Relaxed structures from a DFT study of Ga on B's site at the perfect screw dislocation in BN (F-43m)

They can include metastable forms and reference structures, such as a clean host or a free molecule. Learned potentials proposed many of the starting structures, and made any amorphous part.

The defect in the dipole's cell (B287GaN288, charge +2, net moment 2 μB), relaxed in r2SCAN:
576
Lattice="13.5706 -12.5353 1.2763 13.1723 12.5353 -1.2763 0 0 10.2107" pbc="T T T"
N 7.882 5.987 -0.608
B 9.374 6.494 -0.484
N 9.372 8.047 -0.469
N 10.878 3.884 -0.354
N 16.783 6.029 -0.356
B 18.261 6.555 -0.431
N 15.315 3.931 -0.272
B 12.355 4.419 -0.311
B 16.781 4.472 -0.326
N 12.347 5.98 -0.338
B 13.821 6.519 -0.312
N 13.815 8.082 -0.288
B 10.855 8.57 -0.347
B 15.285 8.62 -0.281
N 10.851 10.13 -0.264
N 13.872 1.823 -0.155
B 15.324 2.369 -0.19
N 15.269 10.188 -0.203
B 12.311 10.672 -0.178
N 12.472 -0.289 0.03
B 9.518 0.206 0.007
B 2.742 0.286 0.022
B 13.914 0.257 -0.017
B 16.911 -1.814 0.19
N 8.155 -0.386 0.247
B 7.032 0.399 0.244
N 2.706 1.852 0.169
N 11.044 -2.397 0.254
B 4.152 2.402 0.252
N 4.157 3.952 0.341
N 19.897 -2.389 0.445
N 9.571 -4.481 0.458
B 19.921 -3.936 0.501
B 8.078 -1.874 0.486
N 7.13 1.859 0.515
N 21.989 3.938 0.519
B 5.633 4.474 0.458
B 21.97 2.421 0.558
B 7.129 6.528 0.6
B 21.376 -1.925 0.705
B 6.572 -3.903 0.764
N 6.574 -2.335 0.81
N 21.289 -0.47 0.769
N 20.469 1.875 0.797
B 8.652 2.335 0.797
N 8.639 3.889 0.764
B 19 4.482 0.826
N 10.12 5.969 0.839
N 19.009 6.03 0.799
N 5.088 -4.419 0.864
N 17.526 3.954 0.94
B 10.13 4.41 0.864
B 11.603 6.496 0.915
B 16.038 6.544 0.941
N 11.599 8.054 0.941
B 20.287 0.39 1.004
B 17.517 2.403 1.032
N 13.102 3.904 0.998
B 14.57 4.445 0.993
N 14.565 6.007 0.964
N 16.034 8.108 0.963
B 13.071 8.593 0.998
B 3.553 -1.808 1.08
N 11.661 1.798 1.08
N 16.073 1.851 1.111
B 13.12 2.341 1.08
N 13.059 10.159 1.079
B 14.515 10.704 1.116
N 25.851 -0.297 1.237
N 3.502 -0.234 1.249
Ga 22.852 0.251 1.208
N 10.288 -0.317 1.344
N 14.664 -0.262 1.3
N 18.996 -0.212 1.321
B 11.722 0.229 1.265
B 0.55 0.254 1.29
B 4.915 0.33 1.333
B 16.099 0.285 1.254
B 14.704 -1.831 1.432
N 11.845 -10.747 1.482
B 13.314 -10.197 1.481
N 13.249 -2.371 1.47
N 17.673 -2.336 1.548
B 10.301 -1.879 1.527
N 4.904 1.88 1.525
N 13.298 -8.629 1.559
B 14.767 -8.09 1.562
N 14.76 -6.527 1.589
B 11.801 -6.027 1.636
B 16.232 -5.994 1.611
N 11.794 -4.469 1.607
N 16.225 -4.431 1.588
B 13.264 -3.935 1.551
B 17.696 -3.909 1.628
B 19.13 -1.816 1.576
B 10.328 -8.104 1.695
N 10.317 -6.552 1.713
N 8.834 -2.416 1.704
N 22.754 2.006 1.714
B 6.356 2.415 1.706
N 19.209 -6.514 1.756
B 8.826 -3.954 1.777
N 6.386 3.942 1.784
N 20.697 -4.45 1.863
B 21.24 4.471 1.903
N 7.883 5.99 1.944
B 7.323 -5.994 1.954
N 7.328 -4.44 1.959
B 22.196 -3.95 2.035
B 7.884 4.437 1.951
N 22.2 -2.395 2.094
B 19.717 2.427 2.142
N 19.75 3.958 2.059
B 9.373 6.498 2.066
B 18.261 6.557 2.123
N 9.373 8.052 2.083
B 4.336 -3.898 2.198
B 5.785 -1.798 2.243
N 9.428 1.777 2.232
N 10.878 3.884 2.198
B 12.355 4.419 2.241
B 16.781 4.473 2.228
N 12.348 5.98 2.214
N 16.783 6.03 2.197
B 13.822 6.518 2.24
B 10.86 8.563 2.21
N 4.322 -2.325 2.277
B 23.695 -1.893 2.316
N 18.264 1.886 2.315
B 10.9 2.32 2.282
N 15.315 3.931 2.281
N 13.817 8.081 2.264
B 15.286 8.62 2.272
N 10.862 10.109 2.303
N 15.271 10.188 2.35
N 13.872 1.824 2.398
B 15.324 2.369 2.365
B 12.32 10.671 2.382
N 1.306 -0.262 2.526
N 5.703 -0.204 2.522
B 13.914 0.257 2.537
B 18.255 0.331 2.509
N 23.759 -0.358 2.63
N 12.472 -0.288 2.584
N 16.849 -0.235 2.586
B 9.519 0.206 2.56
B 25.131 0.224 2.596
B 2.742 0.287 2.574
N 14.072 -10.712 2.711
B 15.526 -10.166 2.745
B 12.503 -1.854 2.724
B 16.911 -1.81 2.748
N 2.707 1.853 2.72
N 15.514 -8.603 2.828
N 14.011 -4.447 2.839
B 15.478 -3.913 2.832
N 11.044 -2.396 2.807
N 15.458 -2.347 2.753
N 8.155 -0.386 2.8
B 7.032 0.399 2.796
B 4.153 2.403 2.803
B 11.093 -10.151 2.87
N 11.09 -8.608 2.918
B 12.56 -8.094 2.87
B 16.981 -8.064 2.881
N 12.548 -6.538 2.892
N 16.981 -6.507 2.91
B 14.019 -6.008 2.865
B 11.051 -3.953 2.895
N 4.158 3.953 2.893
B 9.572 -6.025 3.038
B 18.46 -5.984 2.984
N 9.572 -4.478 3.012
N 18.457 -4.422 2.962
N 19.939 -2.333 3.003
B 8.078 -1.873 3.039
B 5.634 4.476 3.01
B 19.942 -3.906 3.056
N 7.13 1.86 3.067
B 22.021 2.403 3.075
N 21.995 3.945 3.106
N 8.076 -6.523 3.168
B 7.129 6.53 3.151
B 6.572 -3.902 3.318
B 21.448 -1.856 3.313
N 20.493 1.887 3.339
B 8.652 2.335 3.349
N 8.639 3.889 3.316
N 5.088 -4.418 3.417
N 6.574 -2.334 3.363
B 10.13 4.41 3.415
B 19.001 4.485 3.382
N 10.121 5.967 3.39
N 19.009 6.034 3.355
N 21.533 -0.365 3.534
N 17.526 3.957 3.495
B 14.57 4.445 3.546
N 14.566 6.006 3.517
B 11.605 6.492 3.469
B 16.038 6.544 3.495
N 11.603 8.048 3.495
N 16.035 8.108 3.516
B 3.554 -1.807 3.632
B 20.411 0.413 3.576
N 11.661 1.798 3.633
B 13.12 2.341 3.633
B 17.519 2.406 3.585
N 13.102 3.904 3.55
B 13.074 8.59 3.551
N 13.064 10.156 3.632
N 16.073 1.854 3.666
B 14.52 10.703 3.67
N 25.883 -0.288 3.814
N 3.503 -0.233 3.801
B 11.722 0.229 3.818
B 22.908 0.202 3.844
B 16.1 0.287 3.811
N 10.288 -0.316 3.897
N 14.665 -0.261 3.856
N 19.072 -0.199 3.854
B 0.565 0.258 3.853
B 4.916 0.331 3.885
N 11.863 -10.723 4.042
B 13.323 -10.186 4.033
N 13.249 -2.37 4.023
B 14.705 -1.829 3.987
N 13.304 -8.621 4.112
B 14.771 -8.085 4.116
N 14.764 -6.523 4.142
N 16.231 -4.426 4.14
B 13.266 -3.933 4.104
N 17.689 -2.325 4.1
B 10.301 -1.879 4.081
B 19.154 -1.794 4.127
N 4.905 1.88 4.077
B 11.802 -6.024 4.191
B 16.236 -5.989 4.164
N 11.795 -4.467 4.161
B 17.705 -3.899 4.18
N 22.798 1.797 4.178
B 10.326 -8.093 4.261
N 10.319 -6.546 4.271
N 19.211 -6.511 4.308
B 8.826 -3.952 4.332
N 8.834 -2.415 4.257
B 6.356 2.415 4.258
N 6.386 3.942 4.336
N 20.701 -4.446 4.416
B 21.251 4.462 4.447
B 7.324 -5.991 4.512
N 7.327 -4.438 4.514
B 7.883 4.436 4.503
N 7.883 5.988 4.495
B 22.199 -3.956 4.591
N 19.753 3.955 4.611
B 9.375 6.492 4.618
N 9.376 8.043 4.634
N 22.207 -2.412 4.658
B 19.728 2.423 4.682
B 18.261 6.557 4.677
B 4.337 -3.898 4.752
N 4.323 -2.325 4.83
B 23.68 -1.889 4.848
B 5.786 -1.798 4.796
N 9.428 1.776 4.785
B 10.9 2.319 4.834
N 10.878 3.883 4.751
N 15.315 3.932 4.834
B 12.355 4.418 4.793
B 16.781 4.473 4.782
N 12.348 5.976 4.766
N 16.783 6.03 4.751
B 13.822 6.516 4.793
N 13.818 8.079 4.816
B 10.859 8.564 4.753
B 15.288 8.619 4.824
N 10.857 10.124 4.837
N 18.273 1.884 4.864
B 15.325 2.37 4.917
N 15.274 10.187 4.902
B 12.317 10.671 4.926
B 18.286 0.333 5.047
N 13.873 1.824 4.952
N 1.316 -0.262 5.082
N 12.473 -0.288 5.137
N 23.665 -0.316 5.056
N 5.704 -0.204 5.074
N 16.869 -0.233 5.132
B 9.519 0.206 5.113
B 25.107 0.23 5.121
B 2.748 0.287 5.128
B 13.914 0.258 5.091
N 14.08 -10.707 5.265
B 15.529 -10.163 5.298
N 15.463 -2.345 5.305
B 12.503 -1.854 5.277
B 16.921 -1.807 5.298
B 7.033 0.399 5.348
N 2.71 1.853 5.274
B 11.1 -10.204 5.395
N 15.517 -8.601 5.381
B 12.555 -8.106 5.422
B 16.982 -8.063 5.434
N 12.545 -6.545 5.445
B 14.019 -6.01 5.418
N 14.011 -4.447 5.391
B 11.051 -3.953 5.449
B 15.481 -3.912 5.384
N 11.044 -2.395 5.361
N 8.155 -0.386 5.354
B 4.154 2.403 5.356
N 4.158 3.953 5.446
N 11.077 -8.636 5.469
N 16.983 -6.506 5.462
B 18.461 -5.983 5.536
N 18.459 -4.421 5.514
B 9.571 -6.025 5.594
N 9.572 -4.477 5.567
B 19.944 -3.909 5.609
N 19.946 -2.338 5.562
B 8.078 -1.873 5.593
N 7.13 1.859 5.619
B 22.029 2.339 5.597
N 22.008 3.9 5.633
B 5.633 4.474 5.562
N 8.076 -6.525 5.725
B 7.128 6.525 5.703
B 6.572 -3.902 5.873
N 6.574 -2.334 5.917
B 21.451 -1.877 5.878
N 20.501 1.862 5.879
B 8.651 2.334 5.901
N 8.639 3.888 5.868
B 19.004 4.48 5.931
N 10.121 5.963 5.942
N 19.01 6.03 5.908
N 5.088 -4.417 5.971
N 17.528 3.954 6.047
B 10.13 4.408 5.968
B 11.605 6.49 6.018
B 16.038 6.544 6.048
N 11.603 8.045 6.04
N 21.53 -0.388 6.144
B 20.407 0.4 6.139
B 17.523 2.403 6.134
N 13.101 3.904 6.103
B 14.569 4.445 6.099
N 14.565 6.006 6.07
N 16.034 8.108 6.069
B 13.074 8.589 6.1
B 3.556 -1.808 6.185
N 11.66 1.798 6.186
N 16.077 1.852 6.217
B 13.12 2.341 6.186
N 13.064 10.154 6.178
B 14.52 10.702 6.219
N 25.863 -0.293 6.345
N 10.288 -0.316 6.45
N 14.67 -0.261 6.407
N 3.507 -0.233 6.354
N 19.075 -0.206 6.412
B 11.722 0.229 6.371
B 22.903 0.199 6.357
B 0.56 0.256 6.395
B 4.918 0.331 6.439
B 16.109 0.287 6.359
B 14.707 -1.829 6.538
N 11.866 -10.733 6.587
B 13.325 -10.191 6.583
N 13.25 -2.371 6.575
B 10.301 -1.879 6.634
N 4.905 1.88 6.63
N 13.302 -8.625 6.665
B 14.77 -8.087 6.668
N 14.763 -6.525 6.694
B 11.8 -6.031 6.743
B 16.236 -5.991 6.716
N 11.794 -4.471 6.713
N 16.23 -4.427 6.692
B 13.265 -3.935 6.657
B 17.705 -3.901 6.732
N 17.69 -2.328 6.652
B 19.155 -1.804 6.683
N 22.803 1.777 6.714
B 10.327 -8.117 6.805
N 10.318 -6.558 6.822
N 8.833 -2.416 6.81
B 6.356 2.414 6.811
N 19.21 -6.513 6.86
B 8.826 -3.954 6.885
N 6.386 3.94 6.889
N 20.7 -4.455 6.968
B 21.255 4.438 6.991
N 7.882 5.983 7.048
B 7.326 -5.997 7.062
N 7.327 -4.44 7.068
B 22.201 -3.974 7.141
B 7.883 4.433 7.056
N 22.211 -2.438 7.203
B 19.73 2.412 7.237
N 19.757 3.942 7.16
B 9.375 6.487 7.171
B 18.261 6.555 7.228
N 9.375 8.032 7.186
B 4.336 -3.898 7.305
B 5.786 -1.798 7.349
N 9.427 1.776 7.338
N 10.877 3.884 7.304
B 12.354 4.419 7.347
B 16.781 4.472 7.332
N 12.347 5.979 7.32
N 16.782 6.029 7.302
B 13.821 6.518 7.346
B 10.861 8.554 7.299
N 4.322 -2.325 7.383
B 23.685 -1.904 7.38
N 18.276 1.878 7.416
B 10.9 2.32 7.387
N 15.315 3.931 7.386
N 13.816 8.081 7.369
B 15.286 8.62 7.377
N 10.861 10.097 7.37
N 23.682 -0.332 7.545
N 13.872 1.824 7.503
B 15.325 2.369 7.468
N 15.271 10.187 7.455
B 12.321 10.664 7.47
N 1.316 -0.263 7.627
N 5.704 -0.204 7.628
B 13.915 0.257 7.641
B 18.286 0.329 7.599
N 12.473 -0.288 7.689
N 16.87 -0.235 7.685
B 9.518 0.206 7.665
B 25.117 0.221 7.652
B 2.748 0.286 7.678
N 14.079 -10.711 7.815
B 12.503 -1.855 7.828
N 2.708 1.852 7.826
B 11.101 -10.215 7.938
B 15.529 -10.165 7.85
N 15.515 -8.603 7.933
N 14.01 -4.45 7.943
B 15.479 -3.914 7.935
N 11.044 -2.397 7.913
N 15.462 -2.347 7.856
B 16.919 -1.811 7.85
N 8.155 -0.386 7.906
B 7.033 0.399 7.902
B 4.152 2.401 7.909
N 11.076 -8.647 8.02
B 12.553 -8.112 7.974
B 16.981 -8.065 7.986
N 12.543 -6.549 7.997
N 16.98 -6.509 8.015
B 14.017 -6.013 7.97
B 11.05 -3.957 8.001
N 4.156 3.95 7.998
B 9.571 -6.034 8.143
B 18.459 -5.988 8.088
N 9.571 -4.483 8.118
N 18.456 -4.427 8.066
N 19.942 -2.348 8.111
B 8.078 -1.873 8.145
B 5.632 4.472 8.115
B 19.941 -3.92 8.161
N 7.13 1.859 8.173
B 22.026 2.329 8.159
N 22.008 3.89 8.184
N 8.08 -6.54 8.271
B 7.125 6.52 8.255
B 6.572 -3.903 8.423
B 21.451 -1.904 8.406
N 20.504 1.848 8.438
N 8.639 3.888 8.422
N 5.088 -4.418 8.523
N 6.574 -2.334 8.469
B 8.651 2.334 8.455
B 10.13 4.409 8.522
B 19.001 4.478 8.48
N 10.12 5.966 8.498
N 19.009 6.028 8.456
N 21.546 -0.409 8.608
N 17.526 3.953 8.597
N 14.565 6.007 8.623
B 11.603 6.494 8.574
B 16.037 6.544 8.6
N 11.599 8.052 8.598
N 16.034 8.108 8.622
B 3.554 -1.808 8.738
B 20.409 0.385 8.696
N 11.66 1.798 8.738
B 13.12 2.341 8.738
B 17.519 2.402 8.686
N 13.101 3.904 8.656
B 14.569 4.445 8.651
B 13.07 8.592 8.655
N 13.059 10.156 8.733
B 22.93 0.165 8.842
N 16.073 1.851 8.767
B 14.515 10.703 8.774
N 25.885 -0.298 8.877
N 3.503 -0.234 8.907
B 11.722 0.229 8.923
B 0.567 0.253 8.939
B 16.102 0.285 8.909
N 10.288 -0.317 9.002
N 14.665 -0.262 8.956
N 19.08 -0.217 8.978
B 4.916 0.33 8.992
N 11.866 -10.741 9.134
B 13.322 -10.195 9.135
N 13.249 -2.372 9.127
B 14.704 -1.831 9.089
N 13.299 -8.629 9.217
B 14.767 -8.09 9.22
N 14.76 -6.528 9.246
N 16.226 -4.431 9.245
B 13.264 -3.937 9.209
N 17.682 -2.333 9.203
B 10.301 -1.88 9.185
B 19.148 -1.823 9.24
N 4.904 1.88 9.183
B 11.798 -6.034 9.295
B 16.233 -5.994 9.269
N 11.793 -4.473 9.265
B 17.699 -3.909 9.284
N 22.814 1.755 9.264
B 10.326 -8.123 9.355
N 10.317 -6.562 9.373
N 19.207 -6.518 9.413
B 8.826 -3.955 9.435
N 8.834 -2.417 9.362
B 6.356 2.414 9.364
N 6.386 3.941 9.442
N 20.693 -4.465 9.52
B 21.243 4.458 9.536
B 7.325 -5.997 9.609
N 7.327 -4.442 9.616
B 7.883 4.435 9.61
B 22.194 -3.979 9.689
N 22.193 -2.45 9.739
N 19.751 3.947 9.708
B 19.716 2.42 9.793
B 4.336 -3.899 9.857
N 4.321 -2.325 9.935
B 23.693 -1.928 9.905
B 5.785 -1.798 9.902
N 9.428 1.776 9.89
B 10.9 2.32 9.94
N 23.748 -0.419 9.96
N 18.266 1.878 9.965
N 1.307 -0.263 10.183
N 5.703 -0.204 10.181
N 16.853 -0.238 10.231
B 25.127 0.198 10.178
B 18.261 0.325 10.152
N 14.074 -10.713 10.368
B 15.526 -10.166 10.404
N 15.458 -2.349 10.409
B 12.502 -1.855 10.381
B 11.097 -10.221 10.491
N 15.513 -8.605 10.486
B 12.551 -8.113 10.527
B 16.979 -8.067 10.539
N 12.542 -6.55 10.55
B 14.016 -6.014 10.523
N 14.008 -4.451 10.496
B 15.476 -3.917 10.488
N 11.072 -8.648 10.573
N 16.977 -6.513 10.568
B 18.453 -5.994 10.641
N 18.444 -4.44 10.62
B 11.05 -3.955 10.552
B 9.571 -6.03 10.692
N 8.076 -6.531 10.817
